Computed values

crystal; symmetry; method; remark; result
ScAgSSe; Cm; PBEsol; doubtful; "direction-averaged optical dielectric constant 12.28; long-wavelength index of refraction (isotropic average) 3.504"
Cu2HgTiSe2Te2; Fmm2; PBEsol; -; "mean density of states in a window of roughly ±0.2 eV centred on E_F 0.103 states/eV per atom; Hill shear modulus 10.29 GPa; VRH-averaged elastic modulus E 29.22 GPa; Poisson's ratio from the Hill-averaged bulk and shear moduli 0.420; polycrystalline longitudinal elastic wave velocity v_l 3.384 km/s; isotropic aggregate V_S 1.260 km/s"